crystal & system & theory & remark & result \\
\hline
fluorinated monoclinic HfO2(-111), with 18.3 F per nm² & surface O atom (bonded to 3 Hf; 3.2 Å below the adsorbate-free surface's top heavy atom; one of 2 alike) beside intact adsorbed SiMe3(NMe2), coverage 0.76 per nm² & PBEsol ΔSCF on r2SCAN+rVV10 geometries & its lab check passed, but had no case like this; the surface is metastable, as it has a lower form; a bond of the surface opens & O 1s binding energy (referenced to the vacuum level of the adsorbate-free surface, calibrated to one measured line) 537.53 eV; XPS chemical shift of O 1s from the substrate component -0.30 eV \\
TMS-functionalized α-cristobalite SiO$_2$(101) with 2.4 O-TMS and 2.4 OH per nm² & O atom (in a molecule with no bond to the surface; bonded to H and C; donating an H bond to O) of intact adsorbed acetylacetone (enol), 0.61 nm⁻² coverage & PBEsol ΔSCF on r2SCAN+rVV10 geometries & its lab check passed, but had no case like this; one of several forms of this termination; at best metastable, as a reacted form is lower & O 1s binding energy (referenced to the vacuum level of the adsorbate-free surface, calibrated to one measured line) 538.46 eV; XPS chemical shift of O 1s from the substrate component 1.24 eV \\
bare monoclinic ZrO2(-111) & O atom (in HO2; bonded to O, and to 2 Zr of the surface) of reacted H2O2 (split into HO2 (on Zr) and H (on O)), coverage 0.75 per nm² & HSE06 ΔSCF on r2SCAN+rVV10 geometries & its lab check passed, but had no case like this; other products may be lower; less sure, as electrons probably drifted into a level that the hole pulls down & O 1s binding energy (referenced to the vacuum level of the adsorbate-free surface, calibrated to one measured line) 537.32 eV; XPS chemical shift of O 1s from the substrate component 2.14 eV \\
hydroxyl-terminated α-Al$_2$O$_3$(0001) at a bridging OH coverage of 15.3 nm⁻² & surface O atom (bonded to H and 2 Al, and to Hf of the adsorbate; donating 2 H bonds to O; level with the adsorbate-free surface's top heavy atom) beside the adsorbed product of the step O-Hf(NEtMe)3* + H2O → O-Hf(NEtMe)2(OH)* + HNEtMe (earlier: Hf(NEtMe)4 binds at O-H and loses NEtMe as HNEtMe), 0.73 nm⁻² coverage & r2SCAN ΔSCF on r2SCAN+rVV10 geometries & its lab check passed, but had no case like this; the product may have lower forms & O 1s binding energy (referenced to the vacuum level of the adsorbate-free surface, calibrated to one measured line) 535.67 eV; XPS chemical shift of O 1s from the substrate component 1.43 eV; O 1s initial-state shift vs. the substrate line 0.96 eV; ΔBE_final(O 1s) vs. substrate peak 0.47 eV \\
bare Ru(0001) & O atom (in C4CrO4; bonded to C, and to Ru of the surface; O-C 1.22 Å, O-surface Ru 2.19 Å) of reacted Cr(CO)6 (split into C4CrO4 (on Ru) and 2 × CO (on Ru)), coverage 0.99 per nm² & PBEsol ΔSCF on r2SCAN+rVV10 geometries & its lab check passed, but had no case like this; other products may be lower & BE(O 1s) relative to the Fermi edge with single-line experimental calibration 531.05 eV \\
clean amorphous InGaZnO$_4$ & O atom (in C5HF6O2; bonded to C, and to In of the surface) of reacted hexafluoroacetylacetone (enol) (split into C5HF6O2 (on In and Zn) and H (on O)), 0.86 nm⁻² coverage & r2SCAN ΔSCF on r2SCAN+rVV10 geometries & its lab check passed, but had no case like this; one small patch, and a learned potential made the glass; other products may be lower & O 1s binding energy (referenced to the vacuum level of the adsorbate-free surface, calibrated to one measured line) 538.21 eV; XPS chemical shift of O 1s from the substrate component 2.17 eV; O 1s initial-state shift vs. the substrate line 1.58 eV; ΔBE_final(O 1s) vs. substrate peak 0.59 eV \\
Si(100)-p(2×2) (clean, buckled dimers) & O atom (in CHO2; bonded to C) of reacted HCOOH (split into CHO2 (on Si) and H (on Si)), 0.85 nm⁻² coverage & r2SCAN ΔSCF on r2SCAN+rVV10 geometries & other products may be lower; less sure, as electrons probably drifted into a level that the hole pulls down & O 1s binding energy (referenced to the vacuum level of the adsorbate-free surface, calibrated to one measured line) 536.89 eV \\
Mo(110), with half a layer of O in threefold hollows (2×1) & surface O atom (bonded to 3 Mo, and to Hf of the adsorbate; 0.1 Å above the adsorbate-free surface's top heavy atom; one of 2 alike) beside intact adsorbed HfBr4, coverage 0.89 per nm² & PBEsol ΔSCF on r2SCAN+rVV10 geometries & its lab check passed, but had no case like this; partly dissociated, with a bond stretched by over 18% & BE(O 1s) relative to the Fermi edge with single-line experimental calibration 531.24 eV \\
bare Co(0001) slab & O atom (in Cl2MoO; bonded to Mo, and to 2 Co of the surface) of the adsorbed product of the step MoO2Cl2 → MoOCl2* + O*, 1.19 nm⁻² coverage & PBEsol ΔSCF on r2SCAN+rVV10 geometries & its lab check passed, but had no case like this; the product may have lower forms & BE(O 1s) relative to the Fermi edge with single-line experimental calibration 530.89 eV \\
amorphous HfO2 between TiN(001) electrodes with 5.2 more O per nm² & O atom (bonded to 3 Hf at 2.05 to 2.09 Å; 4.1 Å into the amorphous HfO2 from the electrode's outer plane) in a stack & r2SCAN ΔSCF & atoms' shifts narrowly missed their lab check; one small model of the interface; the stack has a lower, rebuilt form; the oxide's binding energies are probably too high & O 1s XPS peak position in binding energy (E$_F$ = 0, calibrated to one measured peak) 529.92 eV \\
amorphous HfO2 on amorphous In2O3 & mean line of the regular O atoms inside the amorphous In2O3 in a stack & HSE06 ΔSCF & one small model of the interface & E$_B$(O 1s) with respect to the VBM of a-In$_2$O$_3$, calibrated with a single experimental peak 527.44 eV \\
bare Rh(111) slab & O atom (bonded to 3 Rh of the surface; one of 2 alike) of the adsorbed product of the step O2 → O* + O* (O2 dissociates at its O-O bond), 1.01 nm⁻² coverage & r2SCAN ΔSCF on r2SCAN+rVV10 geometries & the product may have lower forms & BE(O 1s) relative to the Fermi edge with single-line experimental calibration 529.77 eV \\
4H-SiC(0001) with each outermost Si capped by one OH & O atom (bonded to O of the surface; accepting 2 H bonds from O) of adsorbed atomic O, 1.02 nm⁻² coverage & PBEsol ΔSCF on r2SCAN+rVV10 geometries & an idealized termination; at best metastable, as a reacted form is lower; less sure, as electrons probably drifted into a level that the hole pulls down & O 1s binding energy (referenced to the vacuum level of the adsorbate-free surface, calibrated to one measured line) 536.30 eV \\
bare RuAl(110) surface & O atom (bonded to Ru, and to Al and 2 Ru of the surface; one of 4 alike) of intact adsorbed RuO4, 1.00 nm⁻² coverage & RPBE ΔSCF on r2SCAN+rVV10 geometries & its lab check passed, but had no case like this; partly dissociated, with a bond stretched by over 18%; at best metastable, as a reacted form is lower & BE(O 1s) relative to the Fermi edge with single-line experimental calibration 530.22 eV \\
hydroxyl-terminated MgO(111) with 13.1 bridging OH groups per square nanometer & surface O atom (bonded to H, and to Si of the adsorbate; donating an H bond to O; 0.8 Å above the adsorbate-free surface's top heavy atom) beside intact adsorbed SiCl4, 1.09 nm⁻² coverage & HSE06 ΔSCF on r2SCAN+rVV10 geometries & its lab check passed, but had no case like this; a bond of the surface opens & O 1s binding energy (referenced to the vacuum level of the adsorbate-free surface, calibrated to one measured line) 535.28 eV; XPS chemical shift of O 1s from the substrate component 3.20 eV \\
orthorhombic Hf0.5Zr0.5O2 between TiN(111) electrodes & O atom (bonded to 2 Zr at 2.14 to 2.37 Å and 2 Hf at 2.14 to 2.15 Å; 3.3 Å from the defect's centre; 3.9 Å into the orthorhombic Hf0.5Zr0.5O2 from the electrode's outer plane that the polarization points away from) at N on O's site (1.4 Å outside the electrode's outer plane that the polarization points away from) in a stack & LAK ΔSCF on r2SCAN geometries & atoms' shifts narrowly missed their lab check; one small model of the interface; the stack's own moments are left out; the oxide's binding energies are probably too high & O 1s XPS peak position in binding energy (E$_F$ = 0, calibrated to one measured peak) 531.63 eV \\